Calculated properties

r2SCAN+rVV10 gives tetragonal (P42/nmc) ZrO2 (clamped to the polar phase's (001) plane at -3% biaxial strain, in its own lowest orientation) a mean net Bader charge of Zr of 2.69 e and a mean net Bader charge of O of -1.35 e.